Simulation summary

Compound & Symmetry & Functional & Result \\
\hline
Ag1 Mn1 Y2 & #123 & r2SCAN & d_NN(Y–Mn) 3.12 Å; d_NN(Y–Ag) 3.15 Å \\
C14H40N12O12Pt2 & #2 & r2SCAN+rVV10 & d_NN(N–H) 1.02 Å; d_NN(C–H) 1.09 Å; d_NN(O–N) 1.24 Å; d_NN(Pt–N) 2.02 Å \\
Bi1 O1 S1 & #139 & r2SCAN+rVV10 & S–S nearest-neighbor distance 2.07 Å; d_NN(Bi–O) 2.33 Å \\
ScTi2Zn6 & P6/mmm & r2SCAN & Zn–Zn nearest-neighbor distance 2.41 Å; d_NN(Ti–Zn) 2.87 Å; d_NN(Sc–Zn) 2.90 Å \\
MnCu2Zn8 & P-1 & r2SCAN & d_NN(Cu–Zn) 2.60 Å; Zn–Zn nearest-neighbor distance 2.60 Å; d_NN(Mn–Zn) 2.65 Å \\
F1 O5 Se1 Sr1 V1 & #61 & r2SCAN & d_NN(V–O) 1.62 Å; d_NN(Se–O) 1.66 Å; d_NN(V–F) 2.04 Å; d_NN(Sr–F) 2.46 Å \\
B6 Co2 Y5 & #166 & r2SCAN & B–B nearest-neighbor distance 1.79 Å; d_NN(Co–B) 2.10 Å; d_NN(Y–B) 2.65 Å; d_NN(Y–Co) 2.82 Å \\
Ba2 Cr1 O6 U1 & #225 & r2SCAN+U & d_NN(Cr–O) 2.01 Å; d_NN(U–O) 2.15 Å; d_NN(Ba–O) 2.94 Å \\
Ba3In8Bi3 & Immm & r2SCAN+rVV10 & In–In nearest-neighbor distance 2.87 Å; d_NN(In–Bi) 3.09 Å; d_NN(Ba–Bi) 3.62 Å; d_NN(Ba–In) 3.70 Å \\
As5 Pd5 Sr4 & #63 & r2SCAN & d_NN(Pd–As) 2.44 Å; d_NN(Sr–Pd) 3.26 Å; d_NN(Sr–As) 3.28 Å \\
P2 Sr1 Zn2 & #164 & r2SCAN & d_NN(Zn–P) 2.45 Å; d_NN(Sr–P) 3.06 Å \\
Au1 Pt1 Zn1 Zr1 & #216 & r2SCAN & d_NN(Pt–Zn) 2.82 Å; d_NN(Zr–Au) 2.82 Å; d_NN(Zr–Pt) 2.82 Å \\
Ba4 Ca3 & #139 & r2SCAN & d_NN(Ba–Ca) 4.14 Å \\
C10H6Cl4CuF2N2 & #2 & r2SCAN+rVV10 & d_NN(C–H) 1.08 Å; d_NN(C–N) 1.33 Å; d_NN(C–F) 1.34 Å; d_NN(C–Cl) 1.72 Å; d_NN(Cu–N) 2.03 Å; d_NN(Cu–Cl) 2.26 Å \\
Zr2CuIn & I4/mmm & r2SCAN & d_NN(Zr–Cu) 2.74 Å; d_NN(Cu–In) 2.79 Å; Zr–Zr nearest-neighbor distance 3.13 Å \\
Ag1 F9 Xe1 & #87 & r2SCAN+rVV10 & d_NN(Xe–F) 1.85 Å; d_NN(Ag–F) 1.92 Å \\
Ca2 Cu1 Pt1 & #38 & r2SCAN & d_NN(Pt–Cu) 2.53 Å; d_NN(Ca–Cu) 2.98 Å; d_NN(Ca–Pt) 3.01 Å \\
Ag3 Au7 Zn2 & #10 & r2SCAN & d_NN(Au–Zn) 2.50 Å; d_NN(Ag–Au) 2.76 Å; Ag–Ag nearest-neighbor distance 2.86 Å \\
B6 Ho2 Ru1 & #55 & r2SCAN & B–B nearest-neighbor distance 1.72 Å; d_NN(Ru–B) 2.33 Å; d_NN(Ho–B) 2.59 Å \\
titanium disulphide (TiS2) & #194 & r2SCAN+rVV10 & d_NN(Ti–S) 2.42 Å \\
Ir1 Rh3 & #139 & r2SCAN & d_NN(Rh–Ir) 2.69 Å; Rh–Rh nearest-neighbor distance 2.69 Å \\
Ca4CrN4 & P-1 & r2SCAN & d_NN(Cr–N) 1.86 Å; d_NN(Ca–N) 2.36 Å \\
Ca3 I1 K3 O8 & #166 & r2SCAN & d_NN(I–O) 1.90 Å; d_NN(Ca–O) 2.28 Å; d_NN(K–O) 2.72 Å \\
Cl2 Pa1 Se1 & #11 & r2SCAN+rVV10 & d_NN(Pa–Cl) 2.53 Å; d_NN(Pa–Se) 2.86 Å \\